Computed values

Within r2SCAN meta-GGA, orthorhombic lanthanum dititanate [Cmc2_1, #36] is found to have an electron polaron mass of 6.0 m_e. Sr6CdZr(BO3)6 [R-3] was studied in r2SCAN meta-GGA, where its electron polaron mass equals 3.5 m_e. Within r2SCAN meta-GGA, La2YRhO6 [P2_1/c, #14] is found to have an electron polaron mass of 2.1 m_e. Within r2SCAN meta-GGA, Lu2W3O12 (lutetium tungstate) [C2/c, #15] is found to have an electron polaron mass of 15 m_e.